Simulation summary

When V_O× (next to 2 Al and 1 Nb) in monoclinic aluminum niobate (AlNbO₄) [P2/c, No. 13] (48 atoms per supercell) is calculated with r2SCANh, the theoretical maximum bandgap in the neighbourhood of the Fermi energy is 2.579 eV and the theoretical ε(lowest unoccupied) − ε(highest occupied) is 1.805 eV. We ran r2SCAN+SOC on tetragonal Tl₂ZnSiTe₄ [I-42m, No. 121] (remark: doubtful: it includes the strain energy of another functional's geometry) and found that its formation enthalpy is -0.32 eV/atom. When rhombohedral CoTeS₂ [R-3m, No. 166] is calculated with optB86b-vdW (remark: doubtful: it includes the strain energy of another functional's geometry), the formation enthalpy is -0.37 eV/atom. We ran SevenNet-0 (machine-learned potential) on tetragonal ordered IrIn₀.₂Ga₀.₈ [P4/mmm, No. 123] and found that its bulk modulus is 196 GPa. When Y4FeZn3 [P4/mmm] is calculated with HSE (remark: doubtful: the cells may be in different spin or electronic states, so their differences needn't come from the stated change), the electronic DOS in a window of about ±0.4 eV centered on the Fermi energy is 0.617 states/eV per atom, the DOS spin polarization near E_F is -3.44 % and the maximum local spin moment is 3.372 Bohr magnetons. When MgHf4Zr5 [P4/mmm] is calculated with DFT-LDA (remark: doubtful: it includes the strain energy of another functional's geometry), the formation enthalpy is 0.07 eV/atom. When a (100)-oriented orthorhombic Bi₂Se₂Te surface [Immm, No. 71] (film 12.7 angstroms in thickness) is calculated with DFT-LDA, the EA is 4.58 eV. We ran GGA-PBEsol on RbNiInCl6 [P312] and found that its maximum local spin moment is 1.459 Bohr magnetons.